Relaxed structures from a DFT study of an ordered alloy with Zn on 1 of 16 W sites in W (Im-3m); neutral W15Zn cell of symmetry Pm-3m, in tension along [100]

They can include metastable forms, forms that only their symmetry keeps from distorting, and reference structures, such as a clean host or a free molecule. Many lattices were held, and may come from another functional.

The crystal with its guest (W15Zn), relaxed in r2SCAN with the lattice free:
{"group": "Pm-3m", "cell": {"a": 6.32}, "sites": [["W", "1b", 0.5, 0.5, 0.5], ["W", "3c", 0, 0.5, 0.5], ["W", "3d", 0, 0, 0.5], ["W", "8g", 0.2512, 0.2512, 0.2512], ["Zn", "1a", 0, 0, 0]]}

The crystal with its guest (W15Zn), relaxed in r2SCAN with its tensile strain held at 1% and its other strains free:
{"group": "P4/mmm", "cell": {"a": 6.302, "c": 6.384}, "sites": [["W", "1b", 0, 0, 0.5], ["W", "1c", 0.5, 0.5, 0], ["W", "1d", 0.5, 0.5, 0.5], ["W", "2e", 0, 0.5, 0.5], ["W", "2f", 0, 0.5, 0], ["W", "8r", 0.2512, 0.2512, 0.2514], ["Zn", "1a", 0, 0, 0]]}

The crystal with its guest (W15Zn), relaxed in r2SCAN with its tensile strain held at 2.5% and its other strains free:
{"group": "P4/mmm", "cell": {"a": 6.275, "c": 6.478}, "sites": [["W", "1b", 0, 0, 0.5], ["W", "1c", 0.5, 0.5, 0], ["W", "1d", 0.5, 0.5, 0.5], ["W", "2e", 0, 0.5, 0.5], ["W", "2f", 0, 0.5, 0], ["W", "8r", 0.2511, 0.2511, 0.2519], ["Zn", "1a", 0, 0, 0]]}

The crystal with its guest (W15Zn), relaxed in r2SCAN with its tensile strain held at 5% and its other strains free:
{"group": "P4/mmm", "cell": {"a": 6.231, "c": 6.636}, "sites": [["W", "1b", 0, 0, 0.5], ["W", "1c", 0.5, 0.5, 0], ["W", "1d", 0.5, 0.5, 0.5], ["W", "2e", 0, 0.5, 0.5], ["W", "2f", 0, 0.5, 0], ["W", "8r", 0.2508, 0.2508, 0.2525], ["Zn", "1a", 0, 0, 0]]}

The crystal with its guest (W15Zn), relaxed in r2SCAN with its tensile strain held at 7.5% and its other strains free:
{"group": "P4/mmm", "cell": {"a": 6.183, "c": 6.794}, "sites": [["W", "1b", 0, 0, 0.5], ["W", "1c", 0.5, 0.5, 0], ["W", "1d", 0.5, 0.5, 0.5], ["W", "2e", 0, 0.5, 0.5], ["W", "2f", 0, 0.5, 0], ["W", "8r", 0.2505, 0.2505, 0.2531], ["Zn", "1a", 0, 0, 0]]}

The crystal with its guest (W15Zn), relaxed in r2SCAN with its tensile strain held at 10% and its other strains free:
{"group": "P4/mmm", "cell": {"a": 6.131, "c": 6.952}, "sites": [["W", "1b", 0, 0, 0.5], ["W", "1c", 0.5, 0.5, 0], ["W", "1d", 0.5, 0.5, 0.5], ["W", "2e", 0, 0.5, 0.5], ["W", "2f", 0, 0.5, 0], ["W", "8r", 0.25, 0.25, 0.2538], ["Zn", "1a", 0, 0, 0]]}

The crystal with its guest (W15Zn), relaxed in r2SCAN with its tensile strain held at 12.5% and its other strains free:
{"group": "P4/mmm", "cell": {"a": 6.075, "c": 7.11}, "sites": [["W", "1b", 0, 0, 0.5], ["W", "1c", 0.5, 0.5, 0], ["W", "1d", 0.5, 0.5, 0.5], ["W", "2e", 0, 0.5, 0.5], ["W", "2f", 0, 0.5, 0], ["W", "8r", 0.2496, 0.2496, 0.254], ["Zn", "1a", 0, 0, 0]]}

The crystal with its guest (W15Zn), relaxed in r2SCAN with its tensile strain held at 17.5% and its other strains free:
{"group": "P4/mmm", "cell": {"a": 5.95, "c": 7.426}, "sites": [["W", "1b", 0, 0, 0.5], ["W", "1c", 0.5, 0.5, 0], ["W", "1d", 0.5, 0.5, 0.5], ["W", "2e", 0, 0.5, 0.5], ["W", "2f", 0, 0.5, 0], ["W", "8r", 0.2493, 0.2493, 0.2508], ["Zn", "1a", 0, 0, 0]]}

The crystal with its guest (W15Zn), relaxed in r2SCAN with its tensile strain held at 16.25% and its other strains free:
{"group": "P4/mmm", "cell": {"a": 5.986, "c": 7.347}, "sites": [["W", "1b", 0, 0, 0.5], ["W", "1c", 0.5, 0.5, 0], ["W", "1d", 0.5, 0.5, 0.5], ["W", "2e", 0, 0.5, 0.5], ["W", "2f", 0, 0.5, 0], ["W", "8r", 0.2492, 0.2492, 0.2527], ["Zn", "1a", 0, 0, 0]]}

The crystal with its guest (W15Zn), relaxed in r2SCAN with its tensile strain held at 15% and its other strains free:
{"group": "P4/mmm", "cell": {"a": 6.016, "c": 7.268}, "sites": [["W", "1b", 0, 0, 0.5], ["W", "1c", 0.5, 0.5, 0], ["W", "1d", 0.5, 0.5, 0.5], ["W", "2e", 0, 0.5, 0.5], ["W", "2f", 0, 0.5, 0], ["W", "8r", 0.2492, 0.2492, 0.2532], ["Zn", "1a", 0, 0, 0]]}

The crystal with its guest (W15Zn), relaxed in PBEsol with the lattice free:
{"group": "Pm-3m", "cell": {"a": 6.293}, "sites": [["W", "1b", 0.5, 0.5, 0.5], ["W", "3c", 0, 0.5, 0.5], ["W", "3d", 0, 0, 0.5], ["W", "8g", 0.2512, 0.2512, 0.2512], ["Zn", "1a", 0, 0, 0]]}

The crystal with its guest (W15Zn), relaxed in PBEsol with its tensile strain held at 1% and its other strains free:
{"group": "P4/mmm", "cell": {"a": 6.275, "c": 6.356}, "sites": [["W", "1b", 0, 0, 0.5], ["W", "1c", 0.5, 0.5, 0], ["W", "1d", 0.5, 0.5, 0.5], ["W", "2e", 0, 0.5, 0.5], ["W", "2f", 0, 0.5, 0], ["W", "8r", 0.2511, 0.2511, 0.2514], ["Zn", "1a", 0, 0, 0]]}

The crystal with its guest (W15Zn), relaxed in PBEsol with its tensile strain held at 2.5% and its other strains free:
{"group": "P4/mmm", "cell": {"a": 6.247, "c": 6.45}, "sites": [["W", "1b", 0, 0, 0.5], ["W", "1c", 0.5, 0.5, 0], ["W", "1d", 0.5, 0.5, 0.5], ["W", "2e", 0, 0.5, 0.5], ["W", "2f", 0, 0.5, 0], ["W", "8r", 0.2511, 0.2511, 0.2517], ["Zn", "1a", 0, 0, 0]]}

The crystal with its guest (W15Zn), relaxed in PBEsol with its tensile strain held at 5% and its other strains free:
{"group": "P4/mmm", "cell": {"a": 6.201, "c": 6.608}, "sites": [["W", "1b", 0, 0, 0.5], ["W", "1c", 0.5, 0.5, 0], ["W", "1d", 0.5, 0.5, 0.5], ["W", "2e", 0, 0.5, 0.5], ["W", "2f", 0, 0.5, 0], ["W", "8r", 0.2508, 0.2508, 0.2523], ["Zn", "1a", 0, 0, 0]]}

The crystal with its guest (W15Zn), relaxed in PBEsol with its tensile strain held at 7.5% and its other strains free:
{"group": "P4/mmm", "cell": {"a": 6.153, "c": 6.765}, "sites": [["W", "1b", 0, 0, 0.5], ["W", "1c", 0.5, 0.5, 0], ["W", "1d", 0.5, 0.5, 0.5], ["W", "2e", 0, 0.5, 0.5], ["W", "2f", 0, 0.5, 0], ["W", "8r", 0.2505, 0.2505, 0.2528], ["Zn", "1a", 0, 0, 0]]}

The crystal with its guest (W15Zn), relaxed in PBEsol with its tensile strain held at 10% and its other strains free:
{"group": "P4/mmm", "cell": {"a": 6.1, "c": 6.922}, "sites": [["W", "1b", 0, 0, 0.5], ["W", "1c", 0.5, 0.5, 0], ["W", "1d", 0.5, 0.5, 0.5], ["W", "2e", 0, 0.5, 0.5], ["W", "2f", 0, 0.5, 0], ["W", "8r", 0.25, 0.25, 0.2533], ["Zn", "1a", 0, 0, 0]]}

The crystal with its guest (W15Zn), relaxed in PBEsol with its tensile strain held at 15% and its other strains free:
{"group": "P4/mmm", "cell": {"a": 5.982, "c": 7.237}, "sites": [["W", "1b", 0, 0, 0.5], ["W", "1c", 0.5, 0.5, 0], ["W", "1d", 0.5, 0.5, 0.5], ["W", "2e", 0, 0.5, 0.5], ["W", "2f", 0, 0.5, 0], ["W", "8r", 0.2493, 0.2493, 0.2524], ["Zn", "1a", 0, 0, 0]]}

The crystal with its guest (W15Zn), relaxed in PBEsol with its tensile strain held at 17.5% and its other strains free:
{"group": "P4/mmm", "cell": {"a": 5.911, "c": 7.394}, "sites": [["W", "1b", 0, 0, 0.5], ["W", "1c", 0.5, 0.5, 0], ["W", "1d", 0.5, 0.5, 0.5], ["W", "2e", 0, 0.5, 0.5], ["W", "2f", 0, 0.5, 0], ["W", "8r", 0.2495, 0.2495, 0.2492], ["Zn", "1a", 0, 0, 0]]}

The crystal with its guest (W15Zn), relaxed in PBEsol with its tensile strain held at 12.5% and its other strains free:
{"group": "P4/mmm", "cell": {"a": 6.042, "c": 7.08}, "sites": [["W", "1b", 0, 0, 0.5], ["W", "1c", 0.5, 0.5, 0], ["W", "1d", 0.5, 0.5, 0.5], ["W", "2e", 0, 0.5, 0.5], ["W", "2f", 0, 0.5, 0], ["W", "8r", 0.2497, 0.2497, 0.2532], ["Zn", "1a", 0, 0, 0]]}

The crystal with its guest (W15Zn), relaxed in RPBE with the lattice free:
{"group": "Pm-3m", "cell": {"a": 6.381}, "sites": [["W", "1b", 0.5, 0.5, 0.5], ["W", "3c", 0, 0.5, 0.5], ["W", "3d", 0, 0, 0.5], ["W", "8g", 0.2514, 0.2514, 0.2514], ["Zn", "1a", 0, 0, 0]]}

The crystal with its guest (W15Zn), relaxed in RPBE with its tensile strain held at 1% and its other strains free:
{"group": "P4/mmm", "cell": {"a": 6.362, "c": 6.445}, "sites": [["W", "1b", 0, 0, 0.5], ["W", "1c", 0.5, 0.5, 0], ["W", "1d", 0.5, 0.5, 0.5], ["W", "2e", 0, 0.5, 0.5], ["W", "2f", 0, 0.5, 0], ["W", "8r", 0.2514, 0.2514, 0.2516], ["Zn", "1a", 0, 0, 0]]}

The crystal with its guest (W15Zn), relaxed in RPBE with its tensile strain held at 2.5% and its other strains free:
{"group": "P4/mmm", "cell": {"a": 6.334, "c": 6.54}, "sites": [["W", "1b", 0, 0, 0.5], ["W", "1c", 0.5, 0.5, 0], ["W", "1d", 0.5, 0.5, 0.5], ["W", "2e", 0, 0.5, 0.5], ["W", "2f", 0, 0.5, 0], ["W", "8r", 0.2512, 0.2512, 0.252], ["Zn", "1a", 0, 0, 0]]}

The crystal with its guest (W15Zn), relaxed in RPBE with its tensile strain held at 5% and its other strains free:
{"group": "P4/mmm", "cell": {"a": 6.288, "c": 6.7}, "sites": [["W", "1b", 0, 0, 0.5], ["W", "1c", 0.5, 0.5, 0], ["W", "1d", 0.5, 0.5, 0.5], ["W", "2e", 0, 0.5, 0.5], ["W", "2f", 0, 0.5, 0], ["W", "8r", 0.251, 0.251, 0.2526], ["Zn", "1a", 0, 0, 0]]}

The crystal with its guest (W15Zn), relaxed in RPBE with its tensile strain held at 7.5% and its other strains free:
{"group": "P4/mmm", "cell": {"a": 6.24, "c": 6.86}, "sites": [["W", "1b", 0, 0, 0.5], ["W", "1c", 0.5, 0.5, 0], ["W", "1d", 0.5, 0.5, 0.5], ["W", "2e", 0, 0.5, 0.5], ["W", "2f", 0, 0.5, 0], ["W", "8r", 0.2507, 0.2507, 0.2533], ["Zn", "1a", 0, 0, 0]]}

The crystal with its guest (W15Zn), relaxed in RPBE with its tensile strain held at 10% and its other strains free:
{"group": "P4/mmm", "cell": {"a": 6.187, "c": 7.019}, "sites": [["W", "1b", 0, 0, 0.5], ["W", "1c", 0.5, 0.5, 0], ["W", "1d", 0.5, 0.5, 0.5], ["W", "2e", 0, 0.5, 0.5], ["W", "2f", 0, 0.5, 0], ["W", "8r", 0.2502, 0.2502, 0.2539], ["Zn", "1a", 0, 0, 0]]}

The crystal with its guest (W15Zn), relaxed in RPBE with its tensile strain held at 15% and its other strains free:
{"group": "P4/mmm", "cell": {"a": 6.069, "c": 7.338}, "sites": [["W", "1b", 0, 0, 0.5], ["W", "1c", 0.5, 0.5, 0], ["W", "1d", 0.5, 0.5, 0.5], ["W", "2e", 0, 0.5, 0.5], ["W", "2f", 0, 0.5, 0], ["W", "8r", 0.2494, 0.2494, 0.2538], ["Zn", "1a", 0, 0, 0]]}

The crystal with its guest (W15Zn), relaxed in RPBE with its tensile strain held at 17.5% and its other strains free:
{"group": "P4/mmm", "cell": {"a": 5.999, "c": 7.498}, "sites": [["W", "1b", 0, 0, 0.5], ["W", "1c", 0.5, 0.5, 0], ["W", "1d", 0.5, 0.5, 0.5], ["W", "2e", 0, 0.5, 0.5], ["W", "2f", 0, 0.5, 0], ["W", "8r", 0.2496, 0.2496, 0.2507], ["Zn", "1a", 0, 0, 0]]}

The crystal with its guest (W15Zn), relaxed in RPBE with its tensile strain held at 12.5% and its other strains free:
{"group": "P4/mmm", "cell": {"a": 6.129, "c": 7.179}, "sites": [["W", "1b", 0, 0, 0.5], ["W", "1c", 0.5, 0.5, 0], ["W", "1d", 0.5, 0.5, 0.5], ["W", "2e", 0, 0.5, 0.5], ["W", "2f", 0, 0.5, 0], ["W", "8r", 0.2498, 0.2498, 0.254], ["Zn", "1a", 0, 0, 0]]}
